First-principles data

DFT (LDA) predicts that CuIr7 (space group Fm-3m) (-3% biaxial strain in the (001) plane) (remark: doubtful: the average over energy may be far from the value at the Fermi level itself, and can even change the other way) has a mean density of states in a window of roughly ±0.2 eV centred on EF of 1.219 states/eV per atom.
DFT-PBEsol gives U2Cu2In (space group P4/mbm) (remark: not the ground state) an elastic constant C44 of 54.22 GPa.
DFT-HSE06 predicts that SrLu2HfO6 (space group R-3) (-1% biaxial strain in the (0001) plane) has a calculated minimum direct band gap of 5.928 eV, a hole conductivity effective mass (directional harmonic mean) of 3.095 m_e, a strain energy per atom of 3.143 meV per atom and a direction-averaged in-plane stress σip (positive for tension) of -3.330 GPa.
PET-MAD-S 1.6 (machine-learned potential) gives Nb2Au4Cd3 (space group P-3m1) a B0 of 123 GPa.
DFT-r2SCAN gives FeSi-type PtAl (+1% uniaxial strain along [110]) a mean density of states in a window of roughly ±0.2 eV centred on EF of 0.193 states/eV per atom, a strain energy per atom of 0.986 meV per atom and a σ (uniaxial, tension positive) of 2.130 GPa.
DFT-r2SCAN predicts that LaAu2SbAs (space group P4/nmm) (on the lattice of LaPd2SbAs) has an avg. NN distance rNN of 2.731 Å and an average Au-site bond length (first coordination sphere) of 2.612 Å.
DFT (LDA) predicts that Hf3In2 (space group R-3m) has a mean density of states in a window of roughly ±0.2 eV centred on EF of 0.947 states/eV per atom.
DFT-r2SCAN gives MgHF (space group I41md) an energy relative to the Pmn21 ordering of -3.245 meV per atom.
DFT-r2SCAN predicts that NbVInC (space group P-3m1) has a B0 of 158 GPa.
DFT-r2SCAN predicts that CdSnS (space group P3m1) has an average volume per atom of 23.9 A^3/atom.
DFT-r2SCAN gives PuIn2 (space group Fd-3m) (remark: doubtful) a softest optical mode frequency at q = 0 (negative if unstable) of 48.24 cm-1.
DFT (LDA) predicts that Ti2Co4NiIr (space group P4/mmm) (on the lattice of Ti2Co4IrPt) has a net magnetic moment μ of 0.15 μB per atom.
DFT-HSE06 gives CdSnMg2Te4 (space group I-4) an E_onset (α = 10 μm⁻¹) of 2.071 eV, a reflectance at 589 nm of 36.19 %, a RI at 589 nm of 3.908, an imaginary refractive index (589 nm) of 0.638, a RI at 193 nm of 1.449 and an imaginary refractive index (193 nm) of 2.208.
r2SCAN+SOC predicts that CaBeAsH (space group P3m1) has an average volume per atom of 14.6 A^3/atom.
DFT (LDA) gives AmBi (space group R-3m) an average volume per atom of 31.1 A^3/atom.
DFT-r2SCAN predicts that BiI (space group F-43m) (remark: doubtful: it includes the strain energy of another functional's geometry) has an energy difference ΔE with respect to the C2/m phase of 1009 meV per atom.
DFT-PBEsol gives MoTa2W5 (space group Pm) a formation energy of -0.08 eV/atom.
r2SCAN+SOC gives ordered ScAs0.5Sb0.5 (space group P4/mmm) (remark: doubtful: it includes the strain energy of another functional's geometry) a formation energy of -1.30 eV/atom.
revPBE0 gives Ag4CuAuNb2Te8 (space group I-4m2) a calculated Eg of 2.39 eV.
DFT-PBEsol gives ZrFeS2 (space group Pmma) (remark: not the ground state) a net magnetic moment μ of 0.62 μB per atom.
DFT (LDA) predicts that CaPb3 (space group Pm-3m) has a B0 of 49 GPa.
DFT-PBEsol gives ZnHg4S2Se3 (space group I-4m2) an average volume per atom of 26.1 A^3/atom.
DFT-r2SCAN gives Sr4Zn8SnGeSi6 (space group I-42m) (at 5 GPa) a mean density of states in a window of roughly ±0.4 eV centred on EF of 0.158 states/eV per atom.
PET-OMat-S (machine-learned potential) gives Mg4LaGa3 (space group P4/mmm) a formation energy of -0.32 eV/atom.
DFT-r2SCAN predicts that Li2ThAs2 (space group P-3m1) has a hole conductivity effective mass (directional harmonic mean) of 0.438 m_e, a modulus of rigidity (Hill average) of 38.28 GPa, an E_VRH of 93.40 GPa, an elastic constant C11 of 117.5 GPa and an elastic constant C12 of 26.55 GPa.
SevenNet-0 (machine-learned potential) gives MnRh2In (space group P4/mmm) (+2% biaxial strain in the (001) plane) (remark: without LO-TO splitting) a highest phonon wavenumber at q = 0 (without LO–TO splitting) of 208 cm-1.
rMS-RPBEl predicts that Ru7Pb3 (space group C2/m) has a calculated Eg of 0.00 eV.
DFT-HSE06 predicts that Au2In2SnSb (space group R3m) has a softest optical mode frequency at q = 0 (negative if unstable) of 33.23 cm-1.
DFT-HSE06 gives CdZrF6 (space group P-31c) (-1.5% biaxial strain in the (0001) plane) a length of lattice vector a of 5.506 Å, a length of lattice vector c of 10.28 Å, a ρ of 3.907 g/cc, an avg. NN distance rNN of 2.042 Å, a shortest Cd–X distance (X in the first shell) of 2.242 Å and a largest Cd–ligand distance in the first coordination shell of 2.242 Å.
DFT-HSE06 gives CsNaCd2Sb2 (space group P-3m1) (remark: doubtful: it includes the strain energy of another functional's geometry) a formation energy of -0.43 eV/atom.
CHGNet 0.3.0 (machine-learned potential) gives V2GaC MAX phase (+2% biaxial strain in the (0001) plane, other dimensions held) a strain energy per atom of 7.316 meV per atom and a direction-averaged in-plane stress σip (positive for tension) of 4.847 GPa.
DFT-PBEsol predicts that Fr2ZrH6 (space group P-3m1) has a B0 of 14 GPa.